First-principles data

r²SCAN+SOC run on LaPdIn (space group #189), (10-10) surface plane, thickness t = 6.6 Å (remark: doubtful: it includes the strain energy of another functional's geometry) finished: surface energy = 1.11 J/m²